TaNbCu3Al3 (P4mm) (+3% biaxial strain in the (001) plane) was studied in GGA-PBEsol (remark: without LO-TO splitting), where its highest Γ-point phonon frequency equals 311 cm⁻¹. intermetallic HfMgAl2 (P4/mmm) was studied in HSE06 hybrid DFT (remark: without LO-TO splitting), where its highest Γ-point phonon frequency equals 318 cm⁻¹.